Calculated properties

AlN [Fm-3m, #225], (110) surface, slab thickness = 11.5 Å
functional: PBE+D4
EA: 3.36 eV
experiment: AlN (P63mc): electron affinity 1.9 eV